First-principles data

KHS [P21/m] (+2.4% biaxial strain in the (001) plane) was studied in PBEsol (remark: without LO-TO splitting), where its highest-frequency Γ mode without LO–TO splitting equals 2554 1/cm.

Zr2Fe2Al [Immm] (-3% uniaxial strain along [100]) was studied in r²SCAN, where its softest optical mode frequency at q = 0 (negative if unstable) equals 131.1 1/cm.